We ran PBEsol on Al diffusion along the Σ13 (320)[001] symmetric tilt grain boundary in fcc Cu (remark: the same calculation in r2SCAN missed its lab check) and found that its diffusion activation energy along [001], including any defect formation is 0.99 eV, its diffusion activation energy along [23̄0], including any defect formation is 1.61 eV, its change in diffusion activation energy from bulk to boundary (direction of lowest activation energy) is -1.00 eV and its ΔQ + E_seg for the direction of lowest activation energy, with ΔQ = Qgb − Q_bulk is -1.24 eV.
When grain boundary diffusion of H along the Σ3(111)[11̄0] symmetric tilt boundary of fcc Ir is calculated with r²SCAN (remark: this method missed its lab check), the diffusion activation energy along [11̄0], including any defect formation is 0.29 eV, the diffusion activation energy along [112̄], including any defect formation is 0.29 eV, the change in diffusion activation energy from bulk to boundary (direction of lowest activation energy) is -0.01 eV and the ΔQ + E_seg for the direction of lowest activation energy, with ΔQ = Qgb − Q_bulk is -0.02 eV.
When diffusion of carbon in bulk ruthenium is calculated with rev-vdW-DF2 (remark: the same calculation in r2SCAN missed its lab check), the activation energy for diffusion (including any defect formation energy) is 1.46 eV.
We ran RPBE on Mo diffusion in bulk Rh (remark: the same calculation in r2SCAN missed its lab check) and found that its activation energy for diffusion (including any defect formation energy) is 3.69 eV.
When F diffusion along the Σ3 (110) twist grain boundary in bcc Mo is calculated with PBEsol (remark: the same calculation in r2SCAN missed its lab check), the diffusion activation energy along [11̄2], including any defect formation is 0.64 eV, the diffusion activation energy along [11̄1̄], including any defect formation is 0.71 eV, the change in diffusion activation energy from bulk to boundary (direction of lowest activation energy) is -0.02 eV and the ΔQ + E_seg for the direction of lowest activation energy, with ΔQ = Qgb − Q_bulk is -0.71 eV.